A (110) slab of cubic NbNiSn (F-43m) (t_film = 10.5 Å) was studied in optB86b-vdW, where its work function φ equals 4.70 eV.

Within v2-sregTM, a (001) slab of monoclinic Nb2VC2 (C2/m) (t_film = 16.5 Å) is found to have a work function φ of 3.39 eV.

A (010) slab of orthorhombic Pd4BiAs3 (Imm2) (t_film = 6.0 Å) was studied in r²SCAN, where its work function φ equals 5.08 eV.

Within v2-sregTM, a (100) film of MgHfZn (~8 Å thick) is found to have a work function φ of 3.60 eV.

Within WC, the (10-10) surface of CaAg2In (P63/mmc) (12.3 Å film) is found to have a work function φ of 2.90 eV.

Within rVV10, a (0001) slab of trigonal CoNi2 (P-3m1) (t_film = 18.0 Å) is found to have a work function φ of 5.14 eV.

The (001) surface of LaPb (I41/amd) (11.0 Å film) was studied in HSE06, where its work function φ equals 2.93 eV.

Within PBEsol, a (100) slab of orthorhombic La3Pt3Ni (Imm2) (t_film = 8.1 Å) is found to have a work function φ of 3.14 eV.

Within LDA, a (001) slab of monoclinic Pd4Au2Cu5 (C2/m) (t_film = 11.6 Å) is found to have a work function φ of 4.75 eV.

Within r2SCAN+SOC, the (110) surface of VPt (P4/mmm) (17.0 Å film) is found to have a work function φ of 4.76 eV.

A (001) slab of orthorhombic V2Ru2Ga (Cmcm) (t_film = 8.3 Å) was studied in LDA, where its work function φ equals 5.04 eV.

Within PBEsol, a (100) slab of monoclinic Nb3Al8 (C2/m) (t_film = 4.6 Å) is found to have a work function φ of 4.06 eV.

A (111) slab of cubic cesium hexabromotungstate(IV) (Cs2WBr6) (Fm-3m) (t_film = 12.2 Å) was studied in PBEsol, where its work function φ equals 4.04 eV.

A (11-20) slab of trigonal TaWN2 (P3m1) (t_film = 4.5 Å) was studied in HSE06, where its work function φ equals 3.57 eV.

A (110) slab of tetragonal Nb5Mo (P4/mmm) (t_film = 9.2 Å) was studied in HSE06, where its work function φ equals 4.60 eV.

A (001) film of ScZnIn2 (about 7 Å thick ({0001} on the underlying hexagonal axes), with Ga for the outermost In) was studied in HSE06, where its work function φ equals 3.75 eV.